DFT results

According to DFT-HSE06, K2Pt (I4/mcm) has a calculated band gap of 0.00 eV.

According to DFT-HSE06, CsAu2As (I41/amd) has a calculated band gap of 1.89 eV.

According to DD-r2SCANH with spin-orbit coupling, Sr3CeS7 (Imm2) has a calculated band gap of 2.05 eV.

According to DFT-HSE06, Cs2TlICl4 (P4/mmm) has a calculated band gap of 2.43 eV.

According to DFT-HSE06, FeCoP3Se (P-1) has a calculated band gap of 0.69 eV.

At the an optimally tuned hybrid level, CaBe(CO3)2 (I-42d) shows a calculated band gap of 9.76 eV.

According to GW (G₀W₀@r2SCAN), LuOCl (P63mc) has a calculated band gap of 6.98 eV.

At the DFT-HSE06 level, Hg2CdO2 (C2/m) shows a calculated band gap of 1.21 eV.

According to DFT-HSE06, K2Hg3Se4 (Pbcn) has a calculated band gap of 2.13 eV.

According to DFT-HSE06, VO (vanadium(II) oxide) (P63/mmc) has a calculated band gap of 2.19 eV.

According to DFT-HSE06, SnSb2O6 (P-31m) has a calculated band gap of 2.47 eV.

At the DFT-HSE06 level, RbFeO(SO4) (P21) shows a calculated band gap of 4.34 eV.

According to r2SCAN+rVV10, Sr(SeH)Br (P63mc) has a calculated band gap of 3.75 eV.

According to r2SCAN0, BeCO3 (beryllium carbonate) (Ama2) has a calculated band gap of 9.17 eV.

At the DFT-HSE06 level, BaLu2ZnO5 (P4/mbm) shows a calculated band gap of 3.90 eV.

At the DFT-HSE06 level, Tl3ZnBr5 (I4/mcm) shows a calculated band gap of 3.69 eV.

At the DFT-r2SCAN level, ZrRu3B2 (P6/mmm) shows a calculated band gap of 0.00 eV.

According to DFT-HSE06, LuCu3BeS4 (Cc) has a calculated band gap of 2.59 eV.

At the DFT-HSE06 level, KTlO2 (R-3m) shows a calculated band gap of 2.02 eV.

At the DFT-HSE06 level, RbYO2 (P63/mmc) shows a calculated band gap of 5.38 eV.

According to r2SCAN+U, Co5Al3O12 (Pc) has a calculated band gap of 2.36 eV.

According to QSGW, SrCO3 (R3m) has a calculated band gap of 9.38 eV.

According to DFT-r2SCAN, Na2CaSe2 (Pbcn) has a calculated band gap of 2.87 eV.

According to DFT-r2SCAN, CsNaAu2 (P4/mmm) has a calculated band gap of 0.00 eV.